Calculated properties

GGA-PBEsol predicts that Cd3Zn2Se2Te3 (R3m) has a hole mass (harmonic mean over directions) of 0.171 m_e, a shear modulus (Hill average) of 18.03 GPa, a Young's modulus (Hill average) of 48.13 GPa, an elastic constant C11 of 76.65 GPa and an elastic constant C12 of 35.60 GPa.
GGA-PBEsol predicts that cadmium zinc selenide (Cd3ZnSe4) (No. 121) has a lowest optical phonon at the zone centre (negative if imaginary) of 44.65 cm⁻¹.
HSE predicts that Cs2TiF4Cl2 (No. 12) (at a pressure of 2 GPa) has a volume of 22.0 Å³ per atom.
GGA-PBEsol gives Cd2Al2O5 (Ima2) (on the lattice of Ca2Al2O5) a computed smallest direct gap of 0.860 eV.
GGA-PBEsol predicts that rock-salt MgSe has a mean lattice thermal conductivity at 300 K of 11.95 W/(m K) and a mean lattice thermal conductivity at 300 K with a single isotope of each element of 12.30 W/(m K).
v2-sregTM predicts that HfZrS2Te2 (Cm) (+1% biaxial strain in the (100) plane) (remark: doubtful: the gap is so narrow that the bands may be crossed or inverted) has a computed smallest direct gap of 0.440 eV.
B3LYP predicts that ZrSi2C3 (No. 44) (-3.6% (100) biaxial strain) (remark: doubtful) has a computed band gap of 1.43 eV.
PET-MAD-S 1.6 (machine-learned potential) gives InGa3N2As2 (R3m) a shear modulus (Hill average) of 34.15 GPa, a Young's modulus (Hill average) of 90.68 GPa, an elastic constant C11 of 118.5 GPa, an elastic constant C12 of 57.10 GPa, an elastic constant C13 of 67.23 GPa and an elastic constant C33 of 195.1 GPa.
PBEsol+DMFT predicts that Mo2Si3C5 (No. 160) has a largest lasting moment of a d shell in the paramagnet of 0.160 μB, a largest instantaneous moment of a d shell of 1.750 μB and a mass enhancement of the quasiparticles of 1.120.
BEEF-vdW predicts that tantalum niobium titanium carbide (TaNb2TiC4) (No. 156) has a volume of 12.8 Å³ per atom.
PBEsol+SOC predicts that SbRh3 (Pm-3m) (+1.2% biaxial strain in the (001) plane) (remark: without LO-TO splitting) has a top optical phonon of 232 cm⁻¹.
AM05 predicts that sodium beryllium antimonide (NaBeSb) (No. 187) (remark: without LO-TO splitting) has a top optical phonon of 538 cm⁻¹.
DSH gives TaAsO5 (No. 129) (uniaxial strain ∥ [110]: -3.6%, transverse dimensions constant) a computed band gap of 6.96 eV.
optPBE-vdW predicts that In4HgSeTe2 (P2/m) has a density of states within about 0.2 eV of the Fermi level of 0.411 states/eV per atom.
PET-MAD-S 1.6 (machine-learned potential) gives lead silicide (Pb2Si) (No. 156) an energy of formation of 0.39 eV per atom.
r2SCAN+D3(BJ)-ATM predicts that tantalum tungsten molybdenum nitride (TaWMo2N4) (No. 25) has a volume of 10.2 Å³ per atom.
PET-MAD-S 1.6 (machine-learned potential) predicts that the Ba-Lu-Pd-Ga compound BaLuPd2Ga2 (No. 164) has a shear modulus (Hill average) of 25.02 GPa, a Young's modulus (Hill average) of 66.60 GPa, an elastic constant C11 of 121.5 GPa, an elastic constant C12 of 58.35 GPa, an elastic constant C13 of 40.90 GPa and an elastic constant C33 of 84.23 GPa.
MACE-MPA-0 (machine-learned potential) gives the La-Ni-Cu compound LaNi3Cu2 (No. 191) a volume of 14.9 Å³ per atom.
vdW-DF2 gives gallium aluminum telluride (GaAlTe2) (No. 187) a bulk modulus of 20 GPa.
HSE predicts that the Ti-Os compound Ti3Os (No. 71) has a density of states within about 0.2 eV of the Fermi level of 0.766 states/eV per atom and a mean Fermi velocity of 3.099 10⁵ m/s.
BEEF-vdW predicts that TiAgAu (I4mm) has a lowest optical phonon at the zone centre (negative if imaginary) of 125.0 cm⁻¹.
PET-OMat-S (machine-learned potential) gives the Co-Ga-Sn compound Co4GaSn3 (No. 47) an elastic Debye temperature of 231.4 K.
GFN1-xTB (tight binding) predicts that the Pd-In compound Pd7In (No. 139) (uniaxial strain ∥ [100]: +1%) has a volume of 15.9 Å³ per atom.
SOGGA gives CsLiCdTeSe (No. 20) a mean electron mass of 0.17 electron masses.
r²SCAN gives indium aluminum antimonide (In2AlSb3) (No. 156) an energy of formation of -0.24 eV per atom.
r²SCAN predicts that AgAu3Br3I (No. 8) has a lowest optical phonon at the zone centre (negative if imaginary) of 14.90 cm⁻¹, a mean electronic relative permittivity of 4.214 and a long-wavelength refractive index (mean over directions) of 2.053.
r²SCAN predicts that strontium calcium oxide (SrCa4O5) (No. 12) (+1.6% (001) biaxial strain) has a lattice constant a of 11.61 Å, a lattice constant b of 3.495 Å, a lattice constant c of 8.427 Å, a density of 3.680 g/cm³, a mean distance to the nearest neighbour of 2.384 Å and a shortest distance from Ca to its first shell of neighbours of 2.339 Å.
LDA predicts that the Cr-Fe-Rh compound CrFe2Rh (No. 139) (remark: doubtful) has a density of states within about 0.2 eV of the Fermi level of 1.353 states/eV per atom, a mean Fermi velocity of 2.584 10⁵ m/s, a spin polarisation near the Fermi level of -8.24 % and a largest spin moment on one atom of 1.276 μB.
PET-OMat-S (machine-learned potential) gives manganese indium gallium carbide (Mn6InGaC2) (No. 225) an energy of formation of -0.11 eV per atom.
MACE-MPA-0 (machine-learned potential) gives PbH2CdO2Cl2 (No. 156) an energy of formation of -1.23 eV per atom.
GGA-PBEsol predicts that AgInSnSe4 (I-4) has a volume of 27.2 Å³ per atom.
MACE-MPA-0 (machine-learned potential) predicts that CsRbThSnS4 (No. 10) (remark: without LO-TO splitting) has a top optical phonon of 275 cm⁻¹.